Crystal; Space group; Functional; Atomic volume [Å³ per atom]
Zr16N15; Im-3m; DFT-r2SCAN; 12.4
Ni2CuC2; R-3m; DFT-r2SCAN; 9.6